Simulation summary

Task: estimate the HSE06 result for a nearest-neighbor Sn(C)–Be(C) pair in cubic diamond (carbon) (charge -1, spin 1/2, about C3v symmetry, nucleus: C with 3 C at 1.52 Å, 1 Be at 1.62 Å and 1 Sn at 2.46 Å, 1.62 Å from the atom with the most spin, mean of 3 alike).
Answer: principal ¹³C hyperfine value (smallest in size) -0.21 MHz, principal ¹³C hyperfine value (middle in size) 0.59 MHz, principal ¹³C hyperfine value (largest in size) 20.8 MHz and core-polarization part of the isotropic ¹³C hyperfine coupling -7.34 MHz

Q: What does HSE06 give for Au(Si) in 4H-silicon carbide (4H polytype, charge -2, spin 1/2, on the hexagonal site of Si, about Cs symmetry, nucleus: C with 4 Si at 1.87 to 1.90 Å, 4.79 Å from the atom with the most spin, mean of 4 alike)?
A: The principal ¹³C hyperfine value (smallest in size) is 3.48 MHz, the principal ¹³C hyperfine value (middle in size) is 3.68 MHz, the principal ¹³C hyperfine value (largest in size) is 7.12 MHz and the core-polarization part of the isotropic ¹³C hyperfine coupling is -1.06 MHz.